Simulation summary

| Formula | Symmetry | Functional | Result |
|---|---|---|---|
| Sr2Au3Zn4Sn | P-4m2 | r2SCAN | nearest neighbours (Au–Zn) 2.56 Å; nearest neighbours (Zn–Sn) 2.71 Å; nearest neighbours (Sr–Zn) 3.37 Å |
| Ag$_2$TeO$_3$ | P2$_1$/c | r2SCAN | nearest neighbours (Te–O) 1.89 Å; nearest neighbours (Ag–O) 2.35 Å |
| zinc aluminum selenide Zn$_3$Al$_2$Se$_6$ | R3 | r2SCAN | nearest neighbours (Zn–Se) 2.37 Å; nearest neighbours (Al–Se) 2.40 Å |
| Sr-Ca-Ag compound SrCa$_3$Ag$_4$ | P4/mmm | r2SCAN | nearest neighbours (Ca–Ag) 3.17 Å; nearest neighbours (Sr–Ag) 3.31 Å |
| lanthanum yttrium arsenide LaY$_2$As$_3$ | Immm | r2SCAN+rVV10 | nearest neighbours (Y–As) 2.91 Å; nearest neighbours (La–As) 2.98 Å |
| strontium lead selenide SrPb$_4$Se$_5$ | Immm | r2SCAN+rVV10 | nearest neighbours (Pb–Se) 3.07 Å; nearest neighbours (Sr–Se) 3.08 Å |
| Cr-Co-Ir compound CrCoIr$_6$ | P4/mmm | r2SCAN | nearest neighbours (Co–Ir) 2.68 Å; nearest neighbours (Ir–Ir) 2.68 Å; nearest neighbours (Cr–Ir) 2.69 Å |
| C16H22N2O4S | P1 | r2SCAN+rVV10 | nearest neighbours (H–N) 1.02 Å; nearest neighbours (C–H) 1.08 Å; nearest neighbours (C–O) 1.22 Å; nearest neighbours (C–N) 1.30 Å; nearest neighbours (C–C) 1.35 Å; nearest neighbours (C–S) 1.70 Å |
| TiNb2Cu | P4mm | r2SCAN | nearest neighbours (Ti–Cu) 2.74 Å; nearest neighbours (Nb–Cu) 2.77 Å; nearest neighbours (Nb–Nb) 2.77 Å |
| Mg-Ag-Ga compound Mg$_3$Ag$_4$Ga$_2$ | C2/m | r2SCAN | nearest neighbours (Ag–Ga) 2.65 Å; nearest neighbours (Mg–Ag) 2.82 Å |
| Ba(OH)F | Pmn2$_1$ | r2SCAN | nearest neighbours (O–H) 0.97 Å; nearest neighbours (H–F) 1.89 Å; nearest neighbours (Ba–F) 2.64 Å |
| Rh-Zn compound Rh$_5$Zn$_3$ | Cmmm | r2SCAN | nearest neighbours (Rh–Zn) 2.56 Å; nearest neighbours (Rh–Rh) 2.60 Å |
| cesium strontium vanadium bromide CsSrVBr$_6$ | P312 | r2SCAN+U+rVV10 | nearest neighbours (V–Br) 2.57 Å; nearest neighbours (Sr–Br) 3.02 Å; nearest neighbours (Cs–Br) 3.55 Å |
| Fe2CoAl4 | I4/mmm | r2SCAN | nearest neighbours (Co–Al) 2.49 Å; nearest neighbours (Fe–Al) 2.49 Å |
| holmium tungsten boride Ho$_3$WB$_7$ | Cmcm | r2SCAN | nearest neighbours (B–B) 1.81 Å; nearest neighbours (W–B) 2.33 Å; nearest neighbours (Ho–B) 2.63 Å |
| C$_{20}$H$_{22}$Cl$_2$CuN$_2$O$_2$ | P-1 | r2SCAN+rVV10 | nearest neighbours (H–C) 1.08 Å; nearest neighbours (N–C) 1.29 Å; nearest neighbours (C–O) 1.30 Å; nearest neighbours (C–C) 1.37 Å; nearest neighbours (C–Cl) 1.75 Å; nearest neighbours (Cu–O) 1.90 Å |
| barium thulium protactinium sulfide Ba$_2$TmPaS$_6$ | P2$_1$/c | r2SCAN+rVV10 | nearest neighbours (Pa–S) 2.62 Å; nearest neighbours (Tm–S) 2.65 Å; nearest neighbours (Ba–S) 3.15 Å |
| Fr$_2$TiTe$_3$O$_{12}$ | R-3m | r2SCAN | nearest neighbours (Te–O) 1.87 Å; nearest neighbours (Ti–O) 1.95 Å; nearest neighbours (Fr–O) 3.14 Å |
| barium platinum plutonium oxide Ba$_2$PtPuO$_6$ | C2/m | r2SCAN+U | nearest neighbours (Pu–O) 1.95 Å; nearest neighbours (Pt–O) 1.97 Å; nearest neighbours (Ba–O) 2.67 Å |
| La-Nb-Pt-Sn compound LaNbPt$_2$Sn$_2$ | Pmn2$_1$ | r2SCAN | nearest neighbours (Nb–Pt) 2.53 Å; nearest neighbours (Pt–Sn) 2.68 Å; nearest neighbours (La–Pt) 2.95 Å |
| niobium gallium carbide Nb$_4$GaC$_2$ | R-3m | r2SCAN | nearest neighbours (Nb–C) 2.18 Å; nearest neighbours (Nb–Ga) 2.84 Å |
| TlPaSiO$_5$ | C2/c | r2SCAN | nearest neighbours (Si–O) 1.64 Å; nearest neighbours (Pa–O) 2.11 Å; nearest neighbours (Tl–O) 2.63 Å |
| barium calcium telluride BaCa$_3$Te$_4$ | P6$_3$/mmc | r2SCAN+rVV10 | nearest neighbours (Ca–Te) 3.19 Å; nearest neighbours (Ba–Te) 3.45 Å |
| Fr2Se2O5 | Cm | r2SCAN+rVV10 | nearest neighbours (Se–O) 1.66 Å; nearest neighbours (Fr–O) 3.07 Å |
| V9Au2Al | Pmmm | r2SCAN | nearest neighbours (V–V) 2.39 Å; nearest neighbours (V–Al) 2.69 Å; nearest neighbours (V–Au) 2.71 Å |
| TlCdSeCl | P3m1 | r2SCAN+rVV10 | nearest neighbours (Cd–Cl) 2.54 Å; nearest neighbours (Cd–Se) 2.65 Å; nearest neighbours (Tl–Cl) 3.08 Å |
| terbium cobalt silicide Tb$_2$Co$_3$Si$_5$ | Ibam | r2SCAN | nearest neighbours (Co–Si) 2.26 Å; nearest neighbours (Tb–Si) 2.83 Å |
| barium ruthenium niobium oxide Ba$_4$Ru$_3$NbO$_{12}$ | R-3m | r2SCAN | nearest neighbours (Nb–O) 1.99 Å; nearest neighbours (Ru–O) 2.00 Å; nearest neighbours (Ba–O) 2.78 Å |
| Tl3Cr2ZrSe6 | C2/m | r2SCAN+rVV10 | nearest neighbours (Cr–Se) 2.58 Å; nearest neighbours (Zr–Se) 2.69 Å; nearest neighbours (Tl–Se) 3.27 Å |
| Zn2Ga3Al2 | Immm | r2SCAN | nearest neighbours (Zn–Ga) 2.58 Å; nearest neighbours (Ga–Al) 2.65 Å |
| Mg-Ni-Rh compound Mg$_3$Ni$_2$Rh | P-3m1 | r2SCAN | nearest neighbours (Mg–Ni) 2.59 Å; nearest neighbours (Mg–Rh) 2.63 Å |
| Na$_2$ClF | P4/nmm | r2SCAN | nearest neighbours (Na–F) 2.19 Å; nearest neighbours (Na–Cl) 2.74 Å |